DFT results

D024 TiPd3 (#194) by optB88-vdW => electronic density of states near the Fermi level (within about 0.4 eV) 0.546 states/eV per atom
MgAlGaHfO6 (#146) by MACE-MPA-0 (machine-learned potential) => E_form -2.91 eV atom⁻¹
ZrNiCuSi2 (#119), (100) slab, 5.6 Å film by PBEsol+DMFT => theoretical bandgap energy 0.00 eV
Sr2Cu (#140), (101) slab, 10.3 Å film by HSEsol (remark: doubtful: it includes the strain energy of another functional's geometry) => γ_surf 0.40 J/m²
Sn3Si5C3Ge5 (#6) by r2SCAN meta-GGA => unit-cell edge length a 6.588 Å, lattice constant b 3.761 Å, lattice parameter c 12.56 Å
CaGe3S4 (Pm) by MGGAC => theoretical largest spacing between adjacent energy levels near the Fermi level 0.925 eV, theoretical HOMO-LUMO gap 0.925 eV
ordered In2SSe1.5Te0.5, neutral Vac_Se defect (site 2 of 3) in a sheet, 20-atom cell, from the pure elements by DFT (PBEsol) => energy of formation 1.36 eV
orthorhombic LuFeO3 (#62), (001) slab, 10.1 Å film by r2SCAN meta-GGA => highest spin moment of any atom 4.045 μB
Zn3V2O8 (Cmce), Co substituting for Zn (site 1 of 2), 1 in 6 by DFT (PBEsol) => net spin magnetization integrated over the cell 3 μB, highest spin moment of any atom 2.447 μB
ScHfCuGa (#216), (110) slab, 6.9 Å film by HSE06 hybrid DFT => electronic density of states near the Fermi level (within about 0.2 eV) 0.315 states/eV per atom, spin polarization around the Fermi energy 10.37 %, highest spin moment of any atom 0.350 μB
ordered Ga0.5Al0.5Sb (#21), neutral Ga_i defect, 24-atom cell, from the pure elements by HSE06 hybrid DFT (remark: doubtful: it includes the strain energy of another functional's geometry) => energy of formation 2.20 eV
W4Ir5Zn (#123), (101) slab, 11.0 Å film by BEEF-vdW (remark: doubtful: it includes the strain energy of another functional's geometry) => γ_surf 3.16 J/m²
Cu6InSi (#25), neutral Si_Cu defect (site 4 of 4), 32-atom cell, from the pure elements by GAM (remark: doubtful: it includes the strain energy of another functional's geometry) => energy of formation 0.34 eV
Ag6InAl (P4/mmm), Pb substituting for Ag (next to 8 Ag, 2 Al and 2 In), 1 in 24 by SevenNet-0 (machine-learned potential) => energy of substitution 0.71 eV
ScHfRuCo (#99) by r2SCAN meta-GGA => electronic density of states near the Fermi level (within about 0.4 eV) 0.355 states/eV per atom, spin polarization around the Fermi energy 27.29 %, highest spin moment of any atom 1.139 μB
Pd5Se (C2/m), (010) surface, 8.7 Å film by r2SCAN meta-GGA => nearest-neighbor distance averaged over all atoms 2.525 Å, slab thickness d between the centres of the outermost atoms 6.713 Å, smallest interatomic separation 2.449 Å